Simulation summary

crystal & case & theory & remark & initial-state contribution to the O 1s binding energy shift from the average over O atoms in the defect-free film [eV] & O 1s BE shift (initial state only, same atom, defective minus pristine) [eV] \\
\hline
non-crystalline In$_2$O$_3$ & O atom (bonded to 4 In; 3.04 Å from the defect) at an O vacancy holding one H (charge +1; as H on metal; the missing O was bonded to 4 In; nearest metals In at 2.3 Å, In at 2.4 Å, In at 2.5 Å, In at 2.5 Å and In at 3.0 Å) & DFT-r2SCAN & not checked against measurements; a learned potential made the glass; without the cell's charged background, about 0.2 eV higher per unit of positive charge; with the core hole its sign may differ & 0.17 & 0.04 \\
amorphous ternary oxide containing indium and gallium in a mole ratio of 1 to 1 & O atom (bonded to 2 In and 1 Ga; 3.31 Å from the defect) at an O vacancy holding one H (charge +1; as H on metal; the missing O was bonded to 1 In and 2 Ga; nearest metals Ga at 1.9 Å, In at 2.2 Å, Ga at 2.4 Å, Ga at 2.9 Å and Ga at 3.5 Å) & DFT-r2SCAN & not checked against measurements; a learned potential made the glass; without the cell's charged background, about 0.2 eV higher per unit of positive charge; with the core hole its sign may differ & 0.00 & 0.20 \\
amorphous InGaZnO_x (In/Ga/Zn molar ratio 5/1/6) & O atom (bonded to 1 In and 3 Zn; 3.67 Å from the defect) (the higher in shift of 2 such) at interstitial H (charge +1; as a hydroxyl; nearest metals Zn at 2.2 Å, In at 2.5 Å, Zn at 2.5 Å, In at 2.5 Å and In at 2.6 Å) & DFT-r2SCAN & not checked against measurements; a learned potential made the glass; without the cell's charged background, about 0.2 eV higher per unit of positive charge; with the core hole its sign may differ & 0.48 & 0.39 \\
amorphous ternary oxide containing indium and zinc in a mole ratio of 2 to 1 & O atom (bonded to 4 In; 3.28 Å from the defect) at an O vacancy with one H 3.7 Å away (charge -1; as H on metal; the missing O was bonded to 1 In and 2 Zn; the metals nearest to the vacant site are Zn at 1.7 Å, In at 1.8 Å, Zn at 1.8 Å, Zn at 3.0 Å and In at 3.4 Å) & DFT-r2SCAN & not checked against measurements; a learned potential made the glass; it may ionize in a larger cell; metals trap two of the electrons, and in HSE06 such forms are almost never as stable as charge +1; without the cell's charged background, about 0.2 eV higher per unit of positive charge; with the core hole its sign may differ & 0.41 & -0.16 \\
amorphous InGaZnO_x (In/Ga/Zn molar ratio 2/3/1) & O atom (bonded to 2 Ga and 1 Zn; 3.38 Å from the defect) at interstitial H (charge +1; as a hydroxyl; nearest metals Ga at 2.3 Å, In at 2.6 Å, In at 2.7 Å, In at 2.9 Å and In at 2.9 Å) & DFT-r2SCAN & not checked against measurements; a learned potential made the glass; without the cell's charged background, about 0.2 eV higher per unit of positive charge; with the core hole its sign may differ & 0.05 & 0.09 \\
amorphous Ga-Zn oxide (Ga:Zn = 1:1) & O atom (bonded to 2 Ga and 1 Zn; 2.83 Å from the defect) at an O vacancy holding two H (charge +2; as one H on metal and a hydroxyl; the missing O was bonded to 2 Ga and 1 Zn; nearest metals Ga at 1.9 Å, Ga at 1.9 Å, Ga at 3.5 Å, Zn at 3.8 Å and Ga at 3.8 Å) & DFT-r2SCAN & not checked against measurements; a learned potential made the glass; includes a lasting rearrangement of the glass; without the cell's charged background, about 0.2 eV higher per unit of positive charge; with the core hole its sign may differ & 0.38 & 0.14 \\
amorphous In-Ga-Zn oxide (In:Ga:Zn = 1:2:1) & O atom (bonded to 2 In, 1 Ga and 1 Zn; 3.97 Å from the defect) at an O vacancy with one H 3.9 Å away (charge -1; as H on metal; the missing O was bonded to 1 In and 2 Ga; the metals nearest to the vacant site are In at 1.4 Å, Ga at 1.7 Å, Zn at 2.2 Å, Ga at 2.8 Å and Zn at 3.6 Å) & DFT-r2SCAN & not checked against measurements; a learned potential made the glass; metals trap two of the electrons, and in HSE06 such forms are almost never as stable as charge +1; without the cell's charged background, about 0.2 eV higher per unit of positive charge; with the core hole its sign may differ & 0.23 & -0.23 \\
amorphous ternary oxide containing indium and gallium in a mole ratio of 1 to 2 & O atom (bonded to 2 In and 2 Ga; 3.01 Å from the defect) at an O vacancy holding one H (charge +1; as H on metal; the missing O was bonded to 3 Ga; nearest metals Ga at 1.9 Å, Ga at 2.3 Å, Ga at 2.7 Å, Ga at 2.9 Å and Ga at 2.9 Å) & DFT-r2SCAN & not checked against measurements; a learned potential made the glass; without the cell's charged background, about 0.2 eV higher per unit of positive charge; with the core hole its sign may differ & 0.39 & -0.07 \\
non-crystalline InGaZnO$_4$ & O atom (bonded to 2 In and 2 Ga; to 1 In and 2 Ga without the defect; 3.31 Å from the defect) at interstitial H (charge +1; as a hydroxyl; nearest metals Ga at 2.6 Å, In at 2.7 Å, In at 2.7 Å, Ga at 3.0 Å and Zn at 3.4 Å) & DFT-r2SCAN & not checked against measurements; a learned potential made the glass; includes a lasting rearrangement of the glass; without the cell's charged background, about 0.2 eV higher per unit of positive charge; with the core hole its sign may differ & 0.29 & -0.15 \\
amorphous Ga-Zn oxide (Ga:Zn = 2:1) & O atom (bonded to 1 Ga and 2 Zn; 3.83 Å from the defect) at interstitial H (charge -1; as a hydroxyl; nearest metals Ga at 2.4 Å, Zn at 2.7 Å, Ga at 2.7 Å, Ga at 3.0 Å and Zn at 3.1 Å) & DFT-r2SCAN & not checked against measurements; a learned potential made the glass; metals trap two of the electrons; without the cell's charged background, about 0.2 eV higher per unit of positive charge; with the core hole its sign may differ & -0.30 & -0.05 \\
amorphous In-Ga-Zn oxide (In:Ga:Zn = 1:3:6) & O atom (bonded to 1 Ga and 3 Zn; 3.10 Å from the defect) at an O vacancy (charge +2; the missing O was bonded to 1 Ga and 2 Zn; nearest metals Zn at 2.3 Å, Zn at 2.4 Å, Ga at 2.5 Å, Zn at 2.9 Å and Ga at 3.0 Å) & DFT-r2SCAN & not checked against measurements; a learned potential made the glass; without the cell's charged background, about 0.2 eV higher per unit of positive charge; with the core hole its sign may differ & 0.79 & 0.34 \\
amorphous In-Ga-Zn oxide (In:Ga:Zn = 2:1:3) & O atom (bonded to 1 In and 3 Zn; 2.50 Å from the defect) at interstitial H (charge -1; as a hydroxyl; nearest metals Zn at 2.3 Å, In at 2.5 Å, Zn at 2.6 Å, In at 2.8 Å and In at 2.8 Å) & DFT-r2SCAN & not checked against measurements; a learned potential made the glass; it may ionize in a larger cell; metals trap two of the electrons, and in HSE06 such forms are almost never as stable as charge +1; without the cell's charged background, about 0.2 eV higher per unit of positive charge; with the core hole its sign may differ & -0.32 & 0.29 \\
amorphous InGaZnO_x (In/Ga/Zn molar ratio 1/3/2) & O atom (bonded to 1 In, 1 Ga and 2 Zn; 3.74 Å from the defect) at interstitial H (charge +1; as a hydroxyl; nearest metals Ga at 2.5 Å, Ga at 2.5 Å, Ga at 3.3 Å, Zn at 3.4 Å and Ga at 3.5 Å) & DFT-r2SCAN & not checked against measurements; a learned potential made the glass; without the cell's charged background, about 0.2 eV higher per unit of positive charge; with the core hole its sign may differ & -0.22 & 0.02 \\
amorphous In-Ga-Zn oxide (In:Ga:Zn = 1:4:1) & O atom (bonded to 2 In, 1 Ga and 1 Zn; to 1 In, 1 Ga and 1 Zn without the defect; 3.90 Å from the defect) at an O vacancy holding one H (charge -1; as H on metal; the missing O was bonded to 2 Ga; nearest metals Ga at 1.9 Å, Ga at 2.3 Å, Zn at 2.6 Å, Ga at 2.9 Å and Zn at 3.0 Å) & DFT-r2SCAN & not checked against measurements; a learned potential made the glass; metals trap two of the electrons, and in HSE06 such forms are almost never as stable as charge +1; without the cell's charged background, about 0.2 eV higher per unit of positive charge; with the core hole its sign may differ & -0.01 & -0.04 \\
amorphous ternary oxide containing indium and zinc in a mole ratio of 5 to 1 & O atom (bonded to 4 In; 2.90 Å from the defect) at interstitial H (charge +1; as a hydroxyl; nearest metals Zn at 2.3 Å, In at 2.4 Å, In at 2.4 Å, In at 2.6 Å and In at 3.7 Å) & DFT-r2SCAN & not checked against measurements; a learned potential made the glass; without the cell's charged background, about 0.2 eV higher per unit of positive charge; with the core hole its sign may differ & -0.04 & 0.19 \\
amorphous ternary oxide containing gallium and zinc in a mole ratio of 5 to 1 & O atom (bonded to 2 Ga and 1 Zn; 3.57 Å from the defect) at interstitial H (charge -1; as a hydroxyl; nearest metals Ga at 2.3 Å, Zn at 2.4 Å, Ga at 2.6 Å, Ga at 3.1 Å and Zn at 3.2 Å) & DFT-r2SCAN & not checked against measurements; a learned potential made the glass; metals trap two of the electrons; without the cell's charged background, about 0.2 eV higher per unit of positive charge; with the core hole its sign may differ & -0.28 & -0.01 \\